Computed values

crystal, space group, system, functional, remark, result
BaCF(010) surface, C2/m, d_slab = 8.7 Å, HISS, -, computed smallest direct gap 4.672 eV
Fr4RbBr5 (francium rubidium bromide), Immm, "(010) slab, d_slab = 14.5 Å", sX-LDA, -, computed smallest direct gap 4.473 eV
Na2CdBr4 (sodium cadmium bromide), Cmmm, -, PBEsol, -, volume 29 Å³ per atom
intermetallic Ca2La2Ru, P4/mmm, -, r2SCAN+SOC, -, density of states within about 0.4 eV of the Fermi level 0.907 states/eV per atom
SrZnGa2, Cmcm, "(001) surface, 13.4 Å film", optPBE-vdW, doubtful: it includes the strain energy of another functional's geometry, surface energy 0.5 J/m²
intermetallic Pt3Al, P4/mbm, "substitutional Au on the Al site, 1 out of 8", HSE06, -, substitution energy 4.2 eV
HfPd2P2, P-3m1, -, HSE06, -, density of states within about 0.4 eV of the Fermi level 0.479 states/eV per atom
Co2HfSi2 (cobalt hafnium silicide), I4/mmm, -, vdW-DF-cx, -, density of states within about 0.4 eV of the Fermi level 0.561 states/eV per atom
HfRh2Al5, I4/mmm, -, r2SCAN, -, lattice constant a 4.062 Å; lattice constant c 14.84 Å
Rh4Ni, I4/m, "(101) surface, 9.4 Å film", PBEsol, -, work function 4.7 eV
BaIn2Te4, P4/nbm, "(101) surface, 13.6 Å film", MACE-MPA-0 (machine-learned potential), -, surface energy 0.3 J/m²
ordered AlTa0.5Nb0.5O4, Cm, "substitutional N on the O site (site 8 of 8), x_N = 12.5%", r2SCAN, -, net spin moment of the cell 1 μB; largest spin moment on one atom 0.584 μB